DFT results

DFT (PBEsol) run on α-cristobalite SiO2(101) surface with 4.9 single silanol groups per nm², band of the scissor of CH2 bonded to C and N (mixed with the antisymmetric deformation of CH3 bonded to C; 5 modes per cell) at the reacting site after the step O-H* + Hf(NEt2)4 → O-Hf(NEt2)3* + HNEt2, 1.6 nm² per periodic cell (remark: not checked against measurements; the product may have lower forms) finished: IIR per cell (E ⊥ surface) = 4.7 km/mol